{"compound": "the gas-phase dissociative ionization e⁻ + ZrF2Cl2 → ZrFCl2 + F⁺ + 2 e⁻", "method": "CCSD(T)//ωB97X-D3(BJ)", "remark": "not checked against measurements", "Eth (thermochemical, 0 K) [eV]": 23.92}
{"compound": "Rh₂Si", "space_group": "Pnma", "system": "Rh–vacancy pair on the Si sublattice", "method": "r2SCAN", "remark": "not checked against measurements; a lower path may exist", "migration volume ΔVm along [001] [Å^3]": 8.1, "Vineyard attempt frequency along c [THz]": 6.6, "absolute value of the imaginary vibrational frequency at the transition state for the jump along the c axis [THz]": 5.7}
{"compound": "amorphous InGaZnO4", "system": "Ga atom (bonded to 6 O; 2.68 Å from the defect) at interstitial H (charge +1; as a hydroxyl; nearest metals Zn at 2.2 Å, In at 2.6 Å, Ga at 2.7 Å, In at 2.8 Å and Ga at 2.9 Å)", "method": "LAK on r²SCAN geometries", "remark": "such values missed their lab check; a learned potential made the glass", "⁷¹Ga quadrupole coupling constant (C_Q) [MHz]": 18.5}
{"compound": "the reaction CNH* → NH* + C* on Si-terminated tetragonal MoSi2(112)", "method": "rev-vdW-DF2", "remark": "the barrier may be too low, as DFT didn't follow the whole path", "breaking C-N bond distance at the TS [Å]": 2.18, "transition-state imaginary-mode wavenumber with immobile slab atoms, sign dropped [cm-1]": 160, "q_ads(TS), net Bader charge [e]": -2.83, "zero-point vibrational energy correction to the forward reaction barrier [eV]": -0.09}
{"compound": "polar orthorhombic (Pca21) ZrO2 with La on 12.5% of the cation sites and compensating vacancies on 3.12% of the O sites", "system": "(111) film at 0% biaxial strain, one quasi-random Zr28La4O62 cell", "method": "PBEsol", "remark": "not checked against measurements; the polar phase is strongly distorted", "tr(ε^S)/3 (static, relative)": 31.8, "out-of-plane static relative permittivity of the film, strain-clamped": 28.3, "average ion-clamped dielectric constant ε∞": 5.39, "static relative permittivity εr along the long axis a at constant strain": 25.2, "ε22^S (static)": 33.1, "low-frequency dielectric constant along [001], the polar axis, at constant strain": 37.2}
{"compound": "gas-phase dissociative electron attachment e⁻ + GaMe(OSiH3) → Ga(OSiH3) + CH3⁻", "method": "B2GP-PLYP-D3(BJ)//ωB97X-D3(BJ)", "remark": "not checked against measurements", "Eth (thermochemical, 0 K) [eV]": 0.80}
{"compound": "monoclinic hafnium dioxide", "space_group": "P2₁/c", "system": "Si-on-Hf substitution (Si_Hf), charge -1, spin 1/2, about C1 symmetry, nucleus: O with 1 Si at 1.67 Å and 2 Hf at 2.10 to 2.18 Å, 1.67 Å from the atom with the most spin", "method": "HSE06", "spin-up minus spin-down p occupation in the atom's PAW sphere [electrons]": 0.040}
{"compound": "amorphous In-Ga-Zn-O (In:Ga:Zn = 10:1:1)", "system": "O atom (of a hydroxyl; neighbours In at 2.08 Å (which has 5 O), In at 2.13 Å (6 O); H at 0.970 Å; 0.97 Å from the defect) at interstitial H (charge +1; as a hydroxyl; nearest metals In at 2.5 Å, In at 2.7 Å, Ga at 2.7 Å, In at 2.8 Å and In at 2.9 Å)", "method": "LAK ΔSCF on r²SCAN geometries", "remark": "a learned potential made the glass; includes a lasting rearrangement of the glass; without the cell's charged background, about 0.2 eV higher per unit of positive charge", "O 1s XPS binding energy shift vs. the mean over O atoms in the defect-free film [eV]": 1.57}